Simulation summary

At the r²SCAN level, CsCr5Se8 [C2/m] shows a formation enthalpy of -0.93 eV/atom. At the r2SCAN+rVV10 level, TlAlSi2O6 [I4/mcm] shows a formation enthalpy of -2.45 eV/atom. According to r2SCAN+rVV10, LaTiSbO [P4/nmm] has a formation enthalpy of -2.08 eV/atom. According to r²SCAN, double perovskite Ca$_{2}$GaTaO$_{6}$ has a formation enthalpy of -3.05 eV/atom. According to GGA-PBE, orthorhombic titanium bismuth antimonide (Ti$_{6}$BiSb) [Pmna] has a formation enthalpy of -0.26 eV/atom. At the r2SCAN+U+rVV10 level, V₂WBr₁₂ [P3̄1m, no. 162] shows a formation enthalpy of -0.75 eV/atom. According to GGA-PBE, tetragonal uranium iridium arsenide (UIr$_{2}$As$_{2}$) [P4/nmm] has a formation enthalpy of -0.40 eV/atom. At the r2SCAN+U level, Mn3VF8 [P2] shows a formation enthalpy of -2.96 eV/atom. According to r²SCAN, orthorhombic Hf-Zr-Bi compound HfZr$_{2}$Bi$_{3}$ [Cmcm] has a formation enthalpy of -0.41 eV/atom. At the r²SCAN level, rhombohedral cesium indium oxide (CsInO$_{2}$) [R$\bar{3}$m] shows a formation enthalpy of -1.63 eV/atom. At the r2SCAN+rVV10 level, monoclinic rubidium iron telluride (RbFeTe$_{2}$) [C2/m] shows a formation enthalpy of -0.62 eV/atom. According to r2SCAN+rVV10, BaPb2Cl6 [P-62m] has a formation enthalpy of -1.95 eV/atom. At the r2SCAN+rVV10 level, HeAlF₃ [Fd3̄m, no. 227] shows a formation enthalpy of -3.08 eV/atom. According to r2SCAN+U, monoclinic yttrium bismuth iron oxide (YBi$_{3}$Fe$_{4}$O$_{12}$) [Pm] has a formation enthalpy of -1.85 eV/atom. According to r2SCAN+U+rVV10, trigonal silver manganese titanium iodide (AgMnTiI$_{6}$) [P312] has a formation enthalpy of -0.75 eV/atom. According to r2SCAN+U, orthorhombic molybdenum oxide (Mo$_{3}$O$_{8}$) [Cmmm] has a formation enthalpy of -1.90 eV/atom. According to r²SCAN, tetragonal lithium scandium zirconium oxide (LiScZrO$_{4}$) [P4$_{3}$22] has a formation enthalpy of -3.37 eV/atom. According to r²SCAN, cubic SiB$_{4}$CO$_{6}$ [F$\bar{4}$3m] has a formation enthalpy of -2.14 eV/atom. According to r2SCAN+rVV10, orthorhombic NbAsTe [Immm] has a formation enthalpy of -0.54 eV/atom. According to r2SCAN+rVV10, tetragonal GeReF$_{8}$ [P4/mbm] has a formation enthalpy of -2.34 eV/atom. At the r²SCAN level, tetragonal La$_{2}$V$_{2}$As$_{2}$O$_{3}$ [I4/mmm] shows a formation enthalpy of -2.38 eV/atom. At the r²SCAN level, tetragonal europium platinum nitride (Eu$_{2}$PtN$_{2}$) [I4/mmm] shows a formation enthalpy of -1.08 eV/atom. According to r²SCAN, trigonal BCN [P3m1] has a formation enthalpy of -0.70 eV/atom. At the r²SCAN level, orthorhombic Ca-Pd-Cd compound CaPdCd$_{2}$ [Cmcm] shows a formation enthalpy of -0.53 eV/atom. According to r²SCAN, tetragonal NaBa$_{4}$CuO$_{4}$(CO$_{3}$)$_{2}$ [I$\bar{4}$2m] has a formation enthalpy of -2.30 eV/atom. According to r²SCAN, trigonal sodium lanthanum arsenide (Na$_{3}$LaAs$_{2}$) [P$\bar{3}$m1] has a formation enthalpy of -0.92 eV/atom. At the GGA-PBE level, CsCl-type CaPd [Pm$\bar{3}$m] shows a formation enthalpy of -0.66 eV/atom. At the r2SCAN+rVV10 level, chalcopyrite MgSiP2 [I-42d] shows a formation enthalpy of -0.52 eV/atom. At the r²SCAN level, monoclinic strontium vanadium fluoride (SrV$_{2}$F$_{6}$) [C2/m] shows a formation enthalpy of -3.38 eV/atom. According to r2SCAN+rVV10, orthorhombic cesium rubidium oxide (CsRbO) [Pmmn] has a formation enthalpy of -1.12 eV/atom. At the r²SCAN level, tetragonal rhenium gallium silicide (ReGaSi) [P4/nmm] shows a formation enthalpy of -0.33 eV/atom. At the r2SCAN+rVV10 level, rhombohedral Pt-Ag-Au compound Pt$_{2}$AgAu [R$\bar{3}$m] shows a formation enthalpy of -0.03 eV/atom.